Simulation summary

compound  symmetry  system  method  mean bond length d_P–Ge from the defect P to its 3 nearest Ge atoms (64-atom host supercell, 1×1×1 k-mesh) [Å]
diamond-cubic Ge  Fd-3m  Ga on Ge's site next to P on Ge's site, at the measured lattice, charge 0, C3v symmetry  HSE06  2.402